Calculated properties

formula & symmetry & functional & remark & formation energy per atom [eV atom⁻¹] & observed \\
\hline
Hg2CdTe3 & Imm2 & DFT-PBEsol & - & -0.22 & - \\
Sn2W2Se3Te5 & P3m1 & DFT (LDA) & doubtful: it includes the strain energy of another functional's geometry & -0.07 & - \\
Sc2InGaO6 & Cm & DFT-PBEsol & - & -2.63 & - \\
FeCrCaO4 & Pmmn & PBE+U & - & -2.45 & - \\
Ti3HfO8 & C222 & MACE-MPA-0 (machine-learned potential) & - & -3.33 & - \\
Ga5As4Sb & Cm & DFT-PBE & doubtful: it includes the strain energy of another functional's geometry & -0.29 & - \\
wurtzite cadmium telluride & - & DFT-PBE & - & -0.46 & CdTe (zincblende, F-43m): formation enthalpy = -22.1 kcal/mol, or -0.479 eV/atom \\
BaVBi2 & I4/mmm & SevenNet-l3i5 (machine-learned potential) & - & -0.35 & - \\
Fe4Tb3Si4 & Immm & DFT-PBE & - & -0.54 & - \\
NiAgO4 & Amm2 & DFT-PBEsol & - & -0.05 & - \\
PdCoMn2Ge2 & P-6m2 & DFT-PBE & doubtful: it includes the strain energy of another functional's geometry & -0.14 & - \\
dicalcium nitride & R-3m & r2SCAN+D3(BJ) & - & -0.95 & - \\